{"formula": "monoclinic hafnium(IV) oxide", "case": "Sr_Hf–W_Hf complex, most stable geometry for each charge state", "xc": "HSE06", "remark": "not checked against measurements", "ΔE^f (q = 0, hydrostatic, ΔV/V0 = -1.5%) [meV]": 139, "ΔE^f (q = 0, hydrostatic, ΔV/V0 = +1.5%) [meV]": -173, "strain-induced shift in formation energy under -2% in-plane biaxial strain on (001), charge state q = 0 [meV]": 242, "strain-induced shift in formation energy under +2% in-plane biaxial strain on (001), charge state q = 0 [meV]": -380, "strain-induced shift in formation energy for charge state q = 0, uniaxial stress along [100], ε = -1% [meV]": 63, "strain-induced shift in formation energy for charge state q = 0, uniaxial stress along [100], ε = +1% [meV]": -74}
{"formula": "ZrSiO4", "sg": "I41/amd", "case": "interstitial H, net spin 0 μB at charge +1 and 1 μB at charge 0", "xc": "DD-r2SCAN", "remark": "one charge is never the lowest (negative U); such values missed their lab check", "vertical emission energy for radiative capture of an electron by the defect in charge state +1 [eV]": 0.33, "vertical photoionisation energy for electron release from charge state 0 [eV]": 2.22, "vertical optical emission energy, defect to valence band, charge 0 before capture [eV]": 5.46, "Franck-Condon photoionization energy for hole release from charge +1 [eV]": 7.35}
{"formula": "Ir_2/m-ZrO2(-111) (clean surface)", "case": "prior to any reaction with the substrate", "xc": "r2SCAN+rVV10", "remark": "this method missed its lab check; rests on an intact structure that is metastable against reacting with the surface; the heaped form may be barely stable, or a saddle", "flat-lying to heaped or upright conversion energy [eV]": 1.88}
{"formula": "Mg hopping along the coincidence-site interface of Cu(111) with Si-terminated cubic 3C-SiC(111)", "case": "13:9 heterointerface supercell, azimuthal angle 13.9°, misfit strain of -1.4% and -1.4% accommodated in SiC", "xc": "RPBE", "remark": "the same calculation in r2SCAN missed its lab check; an idealized interface", "ΔE_sub of Mg relative to the most stable Mg state there [eV]": 0.00, "ΔE(Mg_Cu–V_Cu) vs. the lowest-energy Mg configuration there [eV]": 0.72}